First-principles data

## Rb6OSI2 (Fm-3m)
r2SCAN+rVV10 results
formation energy: -1.35 eV/atom

## ErMn6Ge6 (P6/mmm)
r2SCAN meta-GGA results
formation energy: -0.29 eV/atom

## Ca8As5At (I-4, No. 82)
r2SCAN+rVV10 results
formation energy: -1.42 eV/atom

## Pr3Ir4Ge13 (Pm-3n, No. 223)
r2SCAN meta-GGA results
formation energy: -0.49 eV/atom

## Y2IrAu (Fm-3m)
r2SCAN meta-GGA results
formation energy: -0.88 eV/atom

## In7Sb (Fm-3m, No. 225)
r2SCAN meta-GGA results
formation energy: 0.03 eV/atom

## Ba2Bi4Sb (I4/mmm, No. 139)
r2SCAN+rVV10 results
formation energy: -0.58 eV/atom

## FeHBr4 (Cc, No. 9)
r2SCAN+U+rVV10 results
formation energy: -0.45 eV/atom

## Ag3Zn2Al (P4/mmm, No. 123)
r2SCAN meta-GGA results
formation energy: -0.02 eV/atom

## C16H20MnN2O18 (P-1, No. 2)
r2SCAN+U+rVV10 results
formation energy: -0.70 eV/atom

## LaNb2Ge2 (I4/mmm)
r2SCAN meta-GGA results
formation energy: -0.68 eV/atom

## GdNi2As2 (I4/mmm, No. 139)
r2SCAN meta-GGA results
formation energy: -0.82 eV/atom